Calculated properties

With r2SCAN+U, we obtain for Sr2CoPdO4 in P4/mmm a mass density of 6.10 g cm⁻³ and an E_hull (compound itself excluded from the hull) of 42 meV per atom.

With r2SCAN, we obtain for NaORb in P4/nmm a mass density of 3.88 g cm⁻³, an E_hull (compound itself excluded from the hull) of -6 meV per atom and a cohesive energy of 2.77 eV per atom.

Calculations on CoGaNbS4 in Pm with r2SCAN+rVV10 yield a mass density of 4.34 g cm⁻³, an E_hull (compound itself excluded from the hull) of 46 meV per atom and a cohesive energy of 4.78 eV per atom.

Calculations on FeMnO6Y2 in P21/c with r2SCAN yield a mass density of 5.69 g cm⁻³ and a cohesive energy of 6.23 eV per atom.

Calculations on Y3InN4 in P2/m with r2SCAN yield a mass density of 6.11 g cm⁻³, an E_hull (compound itself excluded from the hull) of 99 meV per atom and a cohesive energy of 5.63 eV per atom.

Calculations on CoSi2Y4 in C2/m with r2SCAN yield a mass density of 4.78 g cm⁻³, an E_hull (compound itself excluded from the hull) of 65 meV per atom, a cohesive energy of 4.93 eV per atom and a density of states at the Fermi energy of 0.56 per eV per atom.

With r2SCAN, we obtain for Co2Ga4Mn in P4/mmm a mass density of 7.85 g cm⁻³, an E_hull (compound itself excluded from the hull) of 31 meV per atom, a cohesive energy of 3.62 eV per atom and a density of states at the Fermi energy of 0.34 per eV per atom.

Calculations on BLa2N3Zn2 in Pmma with r2SCAN yield a mass density of 5.92 g cm⁻³, an E_hull (compound itself excluded from the hull) of 241 meV per atom, a cohesive energy of 4.88 eV per atom and a density of states at the Fermi energy of 0.19 per eV per atom.

With r2SCAN+U, we obtain for Mn2O3 in Pbcn a mass density of 5.22 g cm⁻³ and an E_hull (compound itself excluded from the hull) of 68 meV per atom. When Mn2O3 (α, Ia-3) is measured, the density is 4.89 g/cm³ (298 K).

With r2SCAN+rVV10, we obtain for InSbTe in Pnma a mass density of 6.03 g cm⁻³ and a cohesive energy of 2.95 eV per atom.

Calculations on AlHTe in Immm with r2SCAN+rVV10 yield a mass density of 2.94 g cm⁻³ and a cohesive energy of 3.02 eV per atom.

With r2SCAN+rVV10, we obtain for Cu15Ga2Sb3 in P3 (no spin) a mass density of 7.52 g cm⁻³, a cohesive energy of 3.76 eV per atom and a density of states at the Fermi energy of 0.301 per eV per atom.